Computed values

Pd5Co4Fe (space group Pmmm, no. 47)
functional: r²SCAN
net magnetic moment: 1.28 μB/atom

ordered Al0.75Ga0.25P0.75Sb0.25 (space group Amm2, no. 38)
functional: r²SCAN+rVV10+SOC
formation energy: -0.51 eV/atom

Co4Fe (space group P-6m2, no. 187)
functional: GGA-PBEsol
formation energy: 0.04 eV/atom

SiTe (space group Cmc21), sheet, 2 layers
functional: HSE06+D3
cleavage energy: 0.21 J/m2

AlTi3C (space group Pm-3m, no. 221), Nb-on-Al substitution, x_Nb = 14.3%
functional: r²SCAN
lattice constant a: 4.180 Å
mean distance from the doped site to its 12 nearest neighbours: 2.950 Å
change in volume per atom: 0.968 %

NiAu2Zn2 (space group C2/m), (001) surface, 10.6 Å film
functional: SevenNet-l3i5 (machine-learned potential)
surface energy: 0.77 J/m2

Sc5SiSe3S (space group Cm)
functional: PET-MAD-S 1.6 (machine-learned potential)
transverse speed of sound in a polycrystal: 3.545 km/s
elastic Debye temperature: 430.7 K

B4P2AsSb (space group P-4m2, no. 115), neutral native P interstitial, supercell of 32 atoms
functional: mBJ
net spin moment of the cell: 1 μB
largest spin moment on one atom: 0.262 μB

ordered CsRb2Au3Sb0.5As1.5 (space group Pm, no. 6)
functional: PET-MAD-S 1.6 (machine-learned potential)
volume: 32.1 Å³/atom

AlRhRuTi (space group F-43m, no. 216), Zn-on-Al substitution, substituted fraction x = 1/8
functional: r²SCAN+SOC
substitution energy: 1.54 eV

Ti2MgCaO6 (space group R3, no. 146), Ag-on-Mg substitution, substituted fraction x = 1/4
functional: r²SCAN
lattice constant a: 5.200 Å
lattice constant c: 14.49 Å
mean distance from the doped site to its 6 nearest neighbours: 2.255 Å
change in volume per atom: 2.154 %

MgZn2S2Se (space group Imm2), (100) surface, 7.8 Å film
functional: HSE
surface energy: 0.43 J/m2

gamma-Si3N4, Rh-on-Si substitution (4-fold site), x_Rh = 4.17%
functional: PBEsol+SOC
net spin moment of the cell: 0.998 μB
largest spin moment on one atom: 0.551 μB
largest orbital moment on one atom, in size: 0.037 μB

Pt4Sr2Si3 (space group C2, no. 5), neutral Si-on-Pt antisite defect (3-fold site), 36-atom supercell, referenced to the pure elements
functional: GGA-PBEsol
formation energy: 1.13 eV

Au2MgCaBa (space group I-4m2, no. 119)
functional: r²SCAN+SOC
density of states within about 0.4 eV of the Fermi level: 0.575 states/eV per atom

Al4Fe5W (space group P4/mmm, no. 123)
functional: PET-OMat-S (machine-learned potential)
remark: without LO-TO splitting
highest zone-center phonon frequency: 345 cm-1

CuCs2BrCl6(100) surface (space group I4/mmm, no. 139), 7.5 Å thin film
functional: GGA-PBEsol
electron affinity: 5.79 eV

PdTiSi(001) surface (space group Pnma, no. 62), 7.4 Å thin film
functional: r²SCAN
calculated band gap: 0.00 eV

KCNSe(010) surface (space group P21/c, no. 14), 7.5 Å thin film
functional: HSE12
ionization energy: 6.34 eV

BaPtGa (space group P213), neutral Ga vacancy, 24-atom cell, from the pure elements
functional: BEEF-vdW
remark: doubtful: it includes the strain energy of another functional's geometry
formation energy: 1.13 eV

MnBa2O3 (space group C2/c, no. 15), La-on-Ba substitution (site 2 of 2), substituted fraction x = 1/8
functional: mTASK
remark: not the ground state
net spin moment of the cell: 19 μB
largest spin moment on one atom: 4.511 μB

SnK2Br4(100) surface (space group C2/m, no. 12), 12.4 Å thin film
functional: r²SCAN
electron affinity: 3.33 eV

CuK4CsO2Se (space group P4/mmm, no. 123), As-on-O substitution, substituted fraction x = 1/8
functional: LDA
calculated widest gap near the Fermi level: 0.815 eV
calculated gap between filled and empty levels: 0.000 eV

GaNi4Sc4Si3 (space group P2/m, no. 10)
functional: HSE
volume: 14.3 Å³/atom

Ni7Mo (space group Fm-3m, no. 225), Ta-on-Mo substitution, substituted fraction x = 1/4
functional: r²SCAN
density of states within about 0.4 eV of the Fermi level: 1.069 states/eV per atom
spin polarisation near the Fermi level: -35.31 %
net spin moment of the cell: 7.889 μB
largest spin moment on one atom: 0.951 μB

Co2Cr (space group Cmcm, no. 63)
functional: PET-OMat-S (machine-learned potential)
remark: without LO-TO splitting
highest zone-center phonon frequency: 289 cm-1

MoTiGe4, (110) film, roughly 8 angstroms thick, using the ordered phase's crystallographic axes, outermost germanium atoms replaced by aluminum
functional: r²SCAN
calculated band gap: 0.00 eV

ordered W0.5Mo0.5Pd2 (space group P4/mmm, no. 123)
functional: r²SCAN
density of states within about 0.2 eV of the Fermi level: 0.753 states/eV per atom

TaHf3N4 (space group Pmm2, no. 25), neutral Ta vacancy, 32-atom supercell, referenced to the pure elements
functional: MS-B86bl
remark: doubtful: it includes the strain energy of another functional's geometry
formation energy: 1.88 eV

ordered Na0.75Li0.25I (space group Cmmm, no. 65), Zn-on-Na substitution (site 2 of 2), substituted fraction x = 1/12
functional: HSE
lattice constant a: 9.016 Å
lattice constant b: 12.72 Å
lattice constant c: 4.492 Å
mean distance from the doped site to its 6 nearest neighbours: 3.148 Å
change in volume per atom: -0.454 %

Mo2W3Nb(110) surface (space group Imma, no. 74), 8.1 Å thin film
functional: r²SCAN
density of states within about 0.2 eV of the Fermi level: 0.721 states/eV per atom

Fe2La3B2N3(100) surface (space group I4/mmm, no. 139), 7.3 Å thin film
functional: r²SCAN+rVV10
surface energy: 1.71 J/m2